DFT results

Calculations on TaRu3 in Pmm2 with MS-PBEl yield a density of states within about 0.2 eV of the Fermi level of 0.929 states/eV per atom and a mean Fermi velocity of 3.815 10⁵ m/s. Calculations on ZrPt2SSe5 in P3m1 with vdW-DF-cx yield a density of states within about 0.2 eV of the Fermi level of 0.140 states/eV per atom. With rev-vdW-DF2, we obtain for MnRuBr6 in C2/m (-2.4% biaxial strain in the (010) plane, other dimensions held) a density of states within about 0.2 eV of the Fermi level of 0.767 states/eV per atom, a spin polarisation near the Fermi level of -12.86 %, a largest spin moment on one atom of 3.797 μB, an energy relative to the unstrained cell of 7.365 meV/atom and a mean in-plane stress, positive in tension of -1.938 GPa. With BEEF-vdW, we obtain for DyRuNi in Imma a density of states within about 0.2 eV of the Fermi level of 1.967 states/eV per atom, a spin polarisation near the Fermi level of -60.66 % and a largest spin moment on one atom of 4.617 μB. With DFT-LDA, we obtain for WTiS2Se2 in P-6m2 (remark: doubtful: the average over energy may be far from the value at the Fermi level itself, and can even change the other way) a density of states within about 0.2 eV of the Fermi level of 0.396 states/eV per atom. With DFT (PBEsol), we obtain for Cd5Sn3 in P4/mmm a density of states within about 0.2 eV of the Fermi level of 0.379 states/eV per atom. Calculations on LaCoGe in P4/nmm (on the lattice of LaCoSi) with r2SCAN meta-GGA yield a density of states within about 0.2 eV of the Fermi level of 0.558 states/eV per atom, a spin polarisation near the Fermi level of 16.32 % and a largest spin moment on one atom of 0.580 μB. With MVS, we obtain for Pd2Pt2Si in Cmmm (on the lattice of Ni2Pd2Si) a density of states within about 0.2 eV of the Fermi level of 0.407 states/eV per atom. Calculations on Sc3AlO in Pm-3m with HSE03 yield a density of states within about 0.2 eV of the Fermi level of 0.557 states/eV per atom. Calculations on Ta5Rh in Cmmm (+3% uniaxial strain along [100]) with r2SCAN meta-GGA (remark: doubtful: the average over energy may be far from the value at the Fermi level itself, and can even change the other way) yield a density of states within about 0.2 eV of the Fermi level of 0.679 states/eV per atom. Calculations on Ga3AlN2As2 in P3m1 with TASK yield a density of states within about 0.2 eV of the Fermi level of 0.058 states/eV per atom. With HSE06 hybrid DFT, we obtain for HfNi3Si4 in Pm (-4.5% biaxial strain in the (010) plane, other dimensions held) a density of states within about 0.2 eV of the Fermi level of 0.261 states/eV per atom. With DFT (PBEsol), we obtain for Pd2Cu3In3 in P-62m a density of states within about 0.2 eV of the Fermi level of 0.212 states/eV per atom. Calculations on TaNbSe in P4mm with rVV10 yield a density of states within about 0.2 eV of the Fermi level of 0.672 states/eV per atom, a shear modulus (Hill average) of 42.18 GPa, a Young's modulus (Hill average) of 107.3 GPa, an elastic constant C11 of 224.6 GPa, an elastic constant C12 of 102.9 GPa and an elastic constant C13 of 29.60 GPa. With HSEsol, we obtain for SnPd4In in Cmmm a density of states within about 0.2 eV of the Fermi level of 0.300 states/eV per atom. Calculations on NbMnAl in P63/mmc (on the lattice of NbMnGa) with HISS yield a density of states within about 0.2 eV of the Fermi level of 0.393 states/eV per atom, a spin polarisation near the Fermi level of 10.48 % and a largest spin moment on one atom of 3.864 μB. Calculations on V3FeAl2C2 in P3m1 (-1% biaxial strain in the (0001) plane) with r2SCAN meta-GGA yield a density of states within about 0.2 eV of the Fermi level of 0.430 states/eV per atom, a spin polarisation near the Fermi level of -25.88 %, a largest spin moment on one atom of 1.872 μB, an energy relative to the unstrained cell of 2.735 meV/atom and a mean in-plane stress, positive in tension of -3.692 GPa. With HSE06 hybrid DFT, we obtain for ZrSc2Pt3Cd3 in Amm2 a density of states within about 0.2 eV of the Fermi level of 0.583 states/eV per atom. With HSE06 hybrid DFT, we obtain for HgSnS2 in Amm2 a density of states within about 0.2 eV of the Fermi level of 0.261 states/eV per atom and a mean Fermi velocity of 9.556 10⁵ m/s. With r²SCAN+SOC, we obtain for Ni2CuAl in P4/mmm a density of states within about 0.2 eV of the Fermi level of 0.258 states/eV per atom. With HSE06 hybrid DFT, we obtain for AgPd2Sn4 in R-3m (remark: doubtful) a density of states within about 0.2 eV of the Fermi level of 0.300 states/eV per atom. With AM05, we obtain for NiCuAl2 in Imm2 a density of states within about 0.2 eV of the Fermi level of 0.393 states/eV per atom and a mean Fermi velocity of 6.486 10⁵ m/s. With mBEEF, we obtain for AuSi4Sb2 in C2/m a density of states within about 0.2 eV of the Fermi level of 0.299 states/eV per atom. With optPBE-vdW, we obtain for ZrSnSe4 in P2/m (on the lattice of ZrTiSe4) a density of states within about 0.2 eV of the Fermi level of 0.232 states/eV per atom.